Ir2B3 (space group P63/mmc); PBEsol + SOC; plasma energy: 4.0 eV; root mean square Fermi speed: 0.54 ×10⁶ m/s; states of both spins at Fermi level: 0.22 per eV per atom; electron phonon coupling lambda: 0.66; transport electron phonon coupling: 0.80; phonon energy below which half of the transport coupling lies: 11 meV